DFT results

[r2SCAN+rVV10] Sr3Cr4P4 (I4/mmm): bulk elastic modulus = 41 GPa
[r2SCAN+rVV10] BSb (F-43m), face: (0 0 1): surface energy γ of the (001) face with its energetically favored termination = 0.95 J/m², work function of the most stable (001) termination = 5.40 eV
[r²SCAN] Cu2Mg10Zn13Te24 (Pm): net magnetic moment μ = 0.00 μ_B/atom
[r²SCAN] TiVC2 (Fd-3m): elongation of the equilibrium morphology = 1, flatness of the Wulff construction = 1, dominant facet family's share of the equilibrium crystal shape (ECS) area = 100 %, mean specific surface energy of the Wulff polyhedron = 1.53 J/m², formation energy of a 5 nm nanoparticle = -0.634 eV/atom
[r²SCAN] CdZnSeS (Pmn21): modulus of rigidity (G) = 22 GPa, Young's modulus (Y) = 60 GPa
[r2SCAN+rVV10] EuInCl3 (Cmcm): E_f = -2.05 eV/atom
[r2SCAN+U] Y2Be2MnSi2O10 (P21/c): modulus of rigidity (G) = 91 GPa, Young's modulus (Y) = 228 GPa
[r2SCAN+U] NiTi11O24 (P2): E_f = -3.06 eV/atom